Computed values

RhCoNi2Ag2 (space group P1) by HSE12s (remark: doubtful: it includes the strain energy of another functional's geometry) -> excess enthalpy over a mechanical mixture of Cm RhCo3Ag2 and Cm RhNi3Ag2 16.27 meV per atom